DFT results

Compound, Case, Functional, Remark, "log10 of the lowest-barrier Cl jump rate, s⁻¹, charge state -1, T = 100 °C", "log10 of the lowest-barrier Cl jump rate, s⁻¹, charge state -1, T = 250 °C", "log10 of the lowest-barrier Cl jump rate, s⁻¹, charge state -1, T = 400 °C"
amorphous indium gallium zinc oxide (In:Ga:Zn = 1:3:2 in atomic ratio) with interstitial chlorine, mean across sites, HISS + transition-state theory with r²SCAN prefactors, a learned potential made the glass; not checked against measurements; a lower hop is often missed; one hop doesn't show how mobile it is, -5.9, -0.5, 2.5